Calculated properties

- gaseous TaBr4, name: tantalum tetrabromide: CCSD(T)//ωB97X-D3(BJ) (remark: not checked against measurements) vertical ionisation energy (VIE) 7.09 eV, adiabatic ionization energy 6.88 eV, E(neutral) − E(anion) with both at the neutral equilibrium geometry 1.80 eV, electron affinity (adiabatic) 2.11 eV, VDE (anion) 2.37 eV
- gaseous ZnHMe, name: hydrido(methyl)zinc: CCSD(T)//ωB97X-D3(BJ) (remark: not checked against measurements) vertical ionisation energy (VIE) 10.04 eV, adiabatic ionization energy 9.51 eV